Computed values

formula  space group  system  method  result
MgZn3S2Se2  Fmm2, #42  on the lattice of MgCd3S2Se2  HSE06  calculated band-gap energy 2.22 eV
Cu2Al3  P-3m1  -  r²SCAN  mean density of states in a window of roughly ±0.2 eV centred on EF 0.215 states/eV per atom